First-principles data

Formula	Space group	System	Functional	Defect formation energy [eV]
Cu2ScO4	I41/a	neutral O vacancy, O-rich	r2SCAN	2.17
In$_2$OY$_4$	P2$_1$/m	neutral missing yttrium atom, site 4f at 0.46 0.5 0.72, Y-rich	r2SCAN	2.57
L12 InPt$_3$	Pm$\bar{3}$m	neutral missing indium atom, In-rich	r2SCAN	2.98
Al$_3$Pd$_5$	Pbam	neutral missing palladium atom, site 4g at 0.1 0.27 0, Pd-rich	r2SCAN	1.72
TaW	Fd$\bar{3}$m	neutral missing tantalum atom, Ta-rich	r2SCAN	3.38
STa$_2$	Pbcm	neutral missing sulfur atom, site 8e at 0.41 0.73 0.6, S-rich	r2SCAN	3.16
marcasite FeTe2	Pnnm	neutral Te vacancy, Te-rich	r2SCAN	2.56
NiS$_4$V$_2$	C2/m	neutral missing nickel atom, Ni-rich	r2SCAN	0.97
GeO$_3$Sr	P$\bar{1}$	neutral missing germanium atom, site 2i at 0.0 0.5 0.75, Ge-rich	r2SCAN	7.48
La$_4$O$_7$S$_3$Si$_2$	I4$_1$/amd	neutral missing lanthanum atom, site 16h at 0 0.01 0.34, La-rich	r2SCAN	9.86
GaMn$_2$V	Fm$\bar{3}$m	neutral missing manganese atom, Mn-rich	r2SCAN	1.43
AgMg2AlS4	I-42m	neutral Al vacancy, Al-rich	r2SCAN	6.54